Crystal & Functional & Result \\
\hline
the reaction Ta(N(CH3)2)(NH2)* → Ta(NH2)* + N(CH3)2* on N-terminated ε-TaN(10-11) & rev-vdW-DF2 & Ta-N distance in the transition state (breaking bond) 2.79 Å; magnitude of the transition state's imaginary frequency (rigid slab) 139 cm-1; net Bader charge on the adsorbate in the transition state 0.29 e; zero-point correction to the forward barrier -0.06 eV \\
reaction Ta(N(CH3)2)2* + H* → Ta(N(CH3)2)* + HN(CH3)2* on Si-terminated TaSi2(10-12) & rev-vdW-DF2 & Ta-N distance in the transition state (breaking bond) 3.64 Å; N-H distance in the transition state (forming bond) 1.59 Å; magnitude of the transition state's imaginary frequency (rigid slab) 828 cm-1; net Bader charge on the adsorbate in the transition state -0.13 e; zero-point correction to the forward barrier -0.08 eV \\